First-principles data

With HISS, we obtain for ZrRuPdGa (F-43m) a lowest optical phonon at the zone centre (negative if imaginary) of 146.6 cm⁻¹.